First-principles data

β-Si3N4 (P63/m), interstitial Si, charge +3, spin 1/2, about Cs symmetry, nucleus: N with 4 Si at 1.77 to 1.93 Å, 1.93 Å from the atom with the most spin, mean of 2 alike | hybrid DFT (HSE06) | Np↑ − Np↓ in the atom's PAW sphere 0.014 electrons
adsorption system of GeCl4 on hydroxylated ZrO2(-111) (monoclinic phase), 4.5 bridging OH nm^-2, coverage 0.75 per nm², intact | r2SCAN+rVV10 (remark: a bond of the surface opens) | shortest Cl-Zr bond length between adsorbate and surface 2.71 Å | shortest Ge-O bond length between adsorbate and surface 1.89 Å | minimum H-bond length, surface O-H···Cl (H···acceptor distance) 2.06 Å | largest adsorption-induced change in Ge-Cl bond length 0.378 Å